crystal & symmetry & theory & result \\
\hline
Sc6GaP2 & Immm & DFT-r2SCAN & average net Bader charge per Sc atom 1.08 e; average net Bader charge per Ga atom -2.23 e; average net Bader charge per P atom -2.12 e \\
RaYCuCoO5 & P4/nmm & r2SCAN+U & average net Bader charge per Ra atom 1.62 e; average net Bader charge per Y atom 2.25 e; average net Bader charge per Cu atom 1.09 e; average net Bader charge per Co atom 1.58 e; average net Bader charge per O atom -1.31 e \\
TiV$_{8}$Mo$_{3}$ & P3m1 & DFT-r2SCAN & average net Bader charge per Ti atom 1.27 e; average net Bader charge per V atom 0.01 e; average net Bader charge per Mo atom -0.46 e \\
C$_{20}$H$_{26}$CuN$_{4}$O$_{8}$ & P-1 & r2SCAN+rVV10 & average net Bader charge per N atom -1.02 e; average net Bader charge per H atom 0.15 e; average net Bader charge per Cu atom 1.14 e; average net Bader charge per C atom 0.39 e; average net Bader charge per O atom -1.12 e \\
Zn$_{3}$Ni$_{5}$Fe$_{16}$O$_{32}$ & P1 & r2SCAN+U & average net Bader charge per Zn atom 1.34 e; average net Bader charge per Ni atom 1.32 e; average net Bader charge per Fe atom 1.89 e; average net Bader charge per O atom -1.28 e \\
KMgCrTe$_{3}$ & P2$_{1}$/m & r2SCAN+rVV10 & average net Bader charge per K atom 0.81 e; average net Bader charge per Mg atom 1.60 e; average net Bader charge per Cr atom 1.02 e; average net Bader charge per Te atom -1.14 e \\
Ti$_{2}$Ni$_{9}$Pt & P4/mmm & DFT-r2SCAN & average net Bader charge per Ti atom 1.45 e; average net Bader charge per Ni atom -0.25 e; average net Bader charge per Pt atom -0.67 e \\
La$_{4}$Ag$_{3}$Au & Pm & DFT-r2SCAN & average net Bader charge per La atom 1.31 e; average net Bader charge per Ag atom -1.21 e; average net Bader charge per Au atom -1.63 e \\
LaY$_{6}$Al$_{2}$ & C2/m & DFT-r2SCAN & average net Bader charge per La atom 0.76 e; average net Bader charge per Y atom 0.58 e; average net Bader charge per Al atom -2.13 e \\
Ag2PdCl2F2 & Cmce & DFT-r2SCAN & average net Bader charge per Ag atom 0.69 e; average net Bader charge per Pd atom 0.88 e; average net Bader charge per Cl atom -0.47 e; average net Bader charge per F atom -0.66 e \\
La$_{4}$Ni$_{3}$Rh & Pmm2 & DFT-r2SCAN & average net Bader charge per La atom 1.18 e; average net Bader charge per Ni atom -1.10 e; average net Bader charge per Rh atom -1.42 e \\
Ag$_{4}$FeF$_{8}$ & C2/m & r2SCAN+U & average net Bader charge per Ag atom 0.92 e; average net Bader charge per Fe atom 2.11 e; average net Bader charge per F atom -0.72 e \\
Pb4Po3I2 & C2/m & r2SCAN+rVV10 & average net Bader charge per Pb atom 0.71 e; average net Bader charge per Po atom -0.60 e; average net Bader charge per I atom -0.54 e \\
Zr2IrGa2 & P4/mnc & DFT-r2SCAN & average net Bader charge per Zr atom 1.51 e; average net Bader charge per Ir atom -1.57 e; average net Bader charge per Ga atom -0.73 e \\
Ag$_{6}$AuSb & P-1 & DFT-r2SCAN & average net Bader charge per Ag atom 0.06 e; average net Bader charge per Au atom -0.40 e; average net Bader charge per Sb atom 0.01 e \\
C$_{10}$H$_{10}$Cl$_{10}$Cu$_{3}$N$_{2}$ & P-1 & r2SCAN+rVV10 & average net Bader charge per N atom -1.37 e; average net Bader charge per H atom 0.23 e; average net Bader charge per Cu atom 1.01 e; average net Bader charge per C atom 0.24 e; average net Bader charge per Cl atom -0.50 e \\
Rb2ThI5Cl & I4mm & r2SCAN+rVV10 & average net Bader charge per Rb atom 0.88 e; average net Bader charge per Th atom 2.30 e; average net Bader charge per I atom -0.67 e; average net Bader charge per Cl atom -0.72 e \\
ordered AgTe$_{0.5}$Se$_{0.5}$S & Cc, no. 9 & r2SCAN+rVV10 & average net Bader charge per Ag atom 0.42 e; average net Bader charge per Te atom 1.06 e; average net Bader charge per Se atom -0.52 e; average net Bader charge per S atom -0.69 e \\
Au$_{3}$In$_{2}$Si & Cmcm & DFT-r2SCAN & average net Bader charge per Au atom -0.71 e; average net Bader charge per In atom 0.71 e; average net Bader charge per Si atom 0.72 e \\
Zn$_{2}$TaMoO$_{6}$ & P2$_{1}$/m & r2SCAN+U & average net Bader charge per Zn atom 1.35 e; average net Bader charge per Ta atom 3.01 e; average net Bader charge per Mo atom 2.01 e; average net Bader charge per O atom -1.29 e \\
CaPd$_{5}$Si$_{2}$ & Immm & DFT-r2SCAN & average net Bader charge per Ca atom 1.45 e; average net Bader charge per Pd atom -0.58 e; average net Bader charge per Si atom 0.72 e \\
TaNbGe$_{4}$ & C2/m & DFT-r2SCAN & average net Bader charge per Ta atom 0.99 e; average net Bader charge per Nb atom 0.96 e; average net Bader charge per Ge atom -0.49 e \\
HfRhPtAl & I-4m2 & DFT-r2SCAN & average net Bader charge per Hf atom 1.75 e; average net Bader charge per Rh atom -1.30 e; average net Bader charge per Pt atom -1.99 e; average net Bader charge per Al atom 1.54 e \\
SrMgAsF & P4/nmm & DFT-r2SCAN & average net Bader charge per Sr atom 1.63 e; average net Bader charge per Mg atom 1.58 e; average net Bader charge per As atom -2.33 e; average net Bader charge per F atom -0.88 e \\
RbSF$_{5}$ & Pnma & DFT-r2SCAN & average net Bader charge per Rb atom 0.94 e; average net Bader charge per S atom 2.38 e; average net Bader charge per F atom -0.66 e \\
Li2PrCoH8 & P-3m1 & DFT-r2SCAN & average net Bader charge per Li atom 0.88 e; average net Bader charge per Pr atom 1.98 e; average net Bader charge per Co atom 0.25 e; average net Bader charge per H atom -0.50 e \\
YScCu$_{2}$Si$_{2}$ & P-3m1 & DFT-r2SCAN & average net Bader charge per Y atom 1.72 e; average net Bader charge per Sc atom 1.60 e; average net Bader charge per Cu atom -0.63 e; average net Bader charge per Si atom -1.02 e \\
C$_{11}$H$_{12}$N$_{2}$S & P-1 & r2SCAN+rVV10 & average net Bader charge per C atom 0.17 e; average net Bader charge per H atom 0.04 e; average net Bader charge per N atom -1.27 e; average net Bader charge per S atom 0.13 e \\
Ni$_{2}$Pt$_{2}$Cu & Immm & DFT-r2SCAN & average net Bader charge per Ni atom 0.27 e; average net Bader charge per Pt atom -0.35 e; average net Bader charge per Cu atom 0.16 e \\
Cs2Rb2HgSb2 & R-3m & r2SCAN+rVV10 & average net Bader charge per Cs atom 0.69 e; average net Bader charge per Rb atom 0.75 e; average net Bader charge per Hg atom -0.53 e; average net Bader charge per Sb atom -1.17 e \\
MgTi$_{2}$Pd$_{8}$ & C2/m & DFT-r2SCAN & average net Bader charge per Mg atom 1.61 e; average net Bader charge per Ti atom 1.56 e; average net Bader charge per Pd atom -0.59 e \\
Li(NH$_{3}$)I & Cmc2$_{1}$ & r2SCAN+rVV10 & average net Bader charge per Li atom 0.89 e; average net Bader charge per N atom -1.23 e; average net Bader charge per H atom 0.39 e; average net Bader charge per I atom -0.84 e \\